{"compound": "HfO2/Si(001) stack", "system": "added F atom (bonded to 1 Si at 1.61 Å; 0.9 Å into the amorphous HfO2 from the interface) at a Si dangling bond (backed by three Si) with added F (charge 0; 0.1 Å into the amorphous HfO2 from the interface) in a stack", "method": "HSE06", "remark": "one small model of the interface", "F IAO charge (ground state) [e]": -0.53}
{"compound": "GaAlAs2 (P-4m2) at a substitutional C doping level of 1.4×10²¹/cm³ (6.25% of As positions)", "system": "periodically doped ordered alloy, neutral impurities, r2SCAN cell parameters from before doping, excluding SOC", "method": "r2SCAN", "remark": "the same calculation in HSE06 missed its lab check", "optical band gap widening [eV]": 0.187, "hole conductivity effective mass [m0]": 0.526, "plasma energy Ep without background dielectric screening [eV]": 1.89}
{"compound": "structurally reorganized variant of NH2- and NH-bearing amorphous Si3N4", "system": "one impact of a neutral 35 eV Ar atom, incidence along the normal, b = 0.60 Å to H at height 0.7 Å above the top and b = 0.66 Å to N at the top, aimed 0.1 Å from the highest Si atom, slab at 0 K, depths referenced to the host's highest atom, positive below, negative above", "method": "r2SCAN molecular dynamics", "remark": "the total energy wasn't well conserved; one trajectory, not a mean; a learned potential made the glass", "projectile's kinetic energy 1 fs into the simulation [eV]": 35.01, "projectile's kinetic energy 6 fs into the simulation [eV]": 34.93, "projectile's kinetic energy 11 fs into the simulation [eV]": 33.93, "projectile's kinetic energy 16.1 fs into the simulation [eV]": 28.46, "projectile's kinetic energy 21.2 fs into the simulation [eV]": 18.69, "projectile's kinetic energy 22.6 fs into the simulation [eV]": 16.45}
{"compound": "an O vacancy near the interface of amorphous Al2O3 on ZnO(11-20)", "system": "3.9 Å into the ZnO from interface 2, at a site bonded to 4 Zn", "method": "r2SCAN", "remark": "one site in one model; the same calculation in HSE06 missed its lab check", "effective Hubbard correlation energy U of the defect at charge +1 [eV]": -0.52}
{"compound": "interstitial chlorine in amorphous InGaZnO4 quenched at 270 K/ps", "system": "charge -1, as a chloride ion, with Cl bonded to Zn at 2.38 Å, Zn at 2.40 Å, In at 2.75 Å", "method": "r2SCAN", "remark": "a learned potential made the glass", "maximum harmonic wavenumber ν̃_max of the defect atoms, host held fixed [cm-1]": 285, "Bader charge on that Cl atom [e]": -0.66}
{"compound": "extra Mo atom in amorphous sp²-bonded BN", "system": "averaged over the lowest-energy site in each cell", "method": "r2SCAN", "remark": "not checked against measurements; the glass is a bond-switching model; the guest binds to a flaw of the glass in some cells; inside a band", "trap level Et − Ev (2+/3+) [eV]": -1.15}
{"compound": "clean (111) surface of gold", "system": "band of the symmetric C-H stretch of CH3 bonded to N (2 modes per cell) at the reacting site after the step SiMe3(NMe2) → SiMe3* + NMe2*, cell area 1.2 nm²", "method": "rev-vdW-DF2", "remark": "not checked against measurements; the real surface's full reconstruction is left out; the product may have lower forms", "surface-normal component of the infrared intensity per cell [km/mol]": 32}
{"compound": "defect complex of an oxygen vacancy and an added hydrogen atom near the a-HfO2/a-Al2O3 heterointerface", "system": "within non-crystalline HfO2, 1.9 Å from interface no. 1", "method": "TASK", "remark": "one site in one model; shallow levels aren't counted; the passivant doesn't stay bonded at the defect; a nearby site is lower; a lower state of another sort isn't counted; includes a wider rearrangement of the stack", "stable charge state at the a-HfO2 VBM [e]": 3, "stable charge state with the Fermi level at the conduction band minimum of a-HfO2 [e]": -1}
{"compound": "rutile GeO2 (P42/mnm) with Ta on 2.08% of the Ge sites (7.5×10²⁰ cm⁻³)", "system": "periodic array of neutral dopants, at the undoped r2SCAN lattice, no spin-orbit coupling", "method": "LAK on r2SCAN geometries", "remark": "not checked against measurements; dopant states pin the Fermi level, so the carrier count is an estimate", "lowest majority-spin CBM sublevel shift (doped minus undoped) [eV]": 0.075, "spectral weight carried by the lowest component of the split majority-spin conduction band edge [%]": 86, "dopant-induced energy shift of the second-lowest level arising from conduction-band-edge splitting in the majority-spin channel [eV]": 0.205, "percentage spectral weight of the second-lowest split CBM level, majority-spin channel [%]": 12}
{"compound": "gaseous Mo((CH3)3CNH)I3", "method": "ωB97X-D3(BJ)", "electric dipole moment [D]": 5.16}
{"compound": "hafnium(IV) silicate", "space_group": "No. 141", "system": "titanium substituting for hafnium complexed with fluorine substituting for oxygen, charge -1, spin 1, about Cs symmetry, nucleus: Si with 4 O at 1.60 to 1.63 Å, 3.51 Å from the atom with the most spin", "method": "HSE06", "Voronoi atomic spin population ρ [electrons]": 0.005, "spin-up minus spin-down s occupation in the atom's PAW sphere [electrons]": 0.001, "spin-up minus spin-down p occupation in the atom's PAW sphere [electrons]": 0.002, "atomic d spin population ρd (PAW sphere) [electrons]": 0.001}
{"compound": "theta-aluminum(III) oxide", "space_group": "No. 12", "system": "aluminum-site vacancy complexed with nitrogen substituting for oxygen, charge 0, spin 1, on the Al site with 4 O at a mean 1.77 Å and the O site with 3 Al at a mean 1.83 Å, about Cs symmetry, nucleus: Al with 4 O at 1.76 to 1.84 Å and 1 N at 2.30 Å, 2.3 Å from the atom with the most spin, mean of 2 alike", "method": "HSE06", "²⁷Al CQ [MHz]": 6.62, "η": 0.70, "Voronoi atomic spin population ρ [electrons]": 0.012, "spin-up minus spin-down s occupation in the atom's PAW sphere [electrons]": -0.001, "spin-up minus spin-down p occupation in the atom's PAW sphere [electrons]": 0.002, "atomic d spin population ρd (PAW sphere) [electrons]": 0.004}
{"compound": "Si0.5Ge0.5(100), with OH on each dimer's Si and H on its Ge, on alternate sides of the row", "system": "band of the bend of OH bonded to Si (mixed with the Si-O stretch of OH bonded to Si; motion of the slab's own bonds; one mode per cell) at the reacting site before the step O-H* + MoO2Cl2 → O-MoO2Cl* + HCl, 1.2 nm² cell", "method": "r2SCAN+rVV10", "remark": "not checked against measurements; one random arrangement of the alloy", "surface-normal component of the infrared intensity per cell [km/mol]": 7.8}
{"compound": "bare monoclinic ZrO2(-111)", "system": "C atom (bonded to 2 O and C, and to O of the surface) of intact adsorbed EtCOOH, coverage 0.75 per nm²", "method": "HSE06 ΔSCF on r2SCAN+rVV10 geometries", "remark": "not checked against measurements; at best metastable, as a reacted form is lower; a bond of the surface opens", "ΔEB(C 1s) vs. CH3CH2COOH(g) (C atom bonded to 2 O atoms and to C) [eV]": -0.93}
{"compound": "the product complex of the gas-phase protolysis RuCp2 + CH3SH → Ru(CH3S)Cp + CpH", "system": "singlet", "method": "r2SCAN-D4//ωB97X-D3(BJ)", "remark": "not checked against measurements", "enthalpy change from the free reactants at 298 K [kJ mol⁻¹]": 55.9}
{"compound": "CH3OH* dissociation to CH3O* + H* on I/Mo(110) with 6.2 I atoms/nm²", "system": "surface cell area 1.12 nm²", "method": "RPBE//rev-vdW-DF2", "remark": "any barrier to entering the layer is left out", "transition-state energy relative to the gas-phase reactant [eV]": 0.86}
{"compound": "amorphous Ga-Zn oxide (Ga:Zn = 5:1)", "system": "Zn atom (bonded to 4 O at 1.89 to 2.01 Å) (the lower in coupling of 2 such), defect-free, quenched sample 5", "method": "r2SCAN with semicore states", "remark": "such values missed their lab check; a learned potential made the glass", "⁶⁷Zn quadrupolar coupling constant C_Q [MHz]": -24.7}
{"compound": "β-gallium sesquioxide", "space_group": "No. 12", "system": "zirconium substituting for gallium complexed with lithium substituting for gallium, charge +1, spin 1, on the Ga site with 4 O at a mean 1.84 Å and the Ga site with 6 O at a mean 2.00 Å, about C1 symmetry, nucleus: O with 2 Ga at 1.89 to 2.01 Å and 1 Li at 1.92 Å, 2.99 Å from the atom with the most spin", "method": "PBEsol on HSE06 geometries", "¹⁷O hyperfine coupling (Axx + Ayy + Azz)/3 [MHz]": -15.3, "¹⁷O dipolar hyperfine coupling T (A∥ = a_iso + 2T) [MHz]": -47.6, "¹⁷O quadrupole coupling constant [MHz]": -7.92, "Voronoi atomic spin population ρ [electrons]": 0.638}
{"compound": "(101)-oriented alpha-cristobalite SiO2 with 4.9 Q3 Si-OH surface sites per nm²", "system": "band of the rock of CH3 bonded to N (mixed with the antisymmetric N-C stretch of CH3 bonded to N; the 4th highest in wavenumber of 4 such; 4 modes per cell) at the reacting site after the step O-H* + SiMe2(NMe2)2 → O-SiMe(NMe2)2* + CH4, cell area 1.6 nm²", "method": "PBEsol", "remark": "not checked against measurements; the product may have lower forms; rough, from few k-points", "integrated IR absorption intensity per cell, summed over both in-plane polarisations [km/mol]": 12}
{"compound": "iron atom replacing zirconium in a free-standing 1T-ZrS2 monolayer", "method": "rev-vdW-DF2", "favoured charge state q for EF in the middle of the gap [e]": 0.00}
{"compound": "columbium carbide", "space_group": "No. 225", "system": "F at a vacancy trap on the Nb sublattice, F environment: 5 Nb + 7 C, off-lattice host C", "method": "r2SCAN", "remark": "rough, from a coarse k-mesh", "relaxation volume ΔV_rel [Å3]": 0.7}
{"compound": "single Ge adatom on a clean TiN(111) slab terminated by Ti", "method": "RPBE", "remark": "not checked against measurements; the program warned about an electronic state; the slab's magnetism may be an artefact", "energy of adsorption from the free atom (negative for stable adsorption) [eV]": -4.290}
{"compound": "amorphous In-Ga-Zn oxide (In:Ga:Zn = 2:3:1)", "system": "O atom (bonded to 1 In and 2 Ga; 3.22 Å from the defect) at an O vacancy (charge 0; the missing O was bonded to 1 In and 2 Ga; nearest metals Ga at 1.6 Å, In at 1.7 Å, Ga at 2.2 Å, Zn at 2.9 Å and In at 3.1 Å)", "method": "r2SCAN", "remark": "not checked against measurements; a learned potential made the glass; with the core hole its sign may differ", "O 1s binding energy shift without final-state effects, relative to the O average in the defect-free film [eV]": -0.05, "initial-state O 1s core-level binding energy shift relative to the same atom in the defect-free structure [eV]": -0.15}
{"compound": "dimerized diamond(100)-(2×1) surface with a full monolayer of H, one per dimer atom", "system": "etch step (*C)2(*CH)CH + Br(g) → (*C)2(*CH)C• + HBr(g) (Br• taking H), 1.01 nm² surface cell", "method": "HSE06-D3(BJ)//r2SCAN+rVV10 with a CCSD(T) cluster correction", "remark": "not checked against measurements; without the halogen atom's spin-orbit coupling", "E_rxn, isolated reactants to isolated products [eV]": 0.83}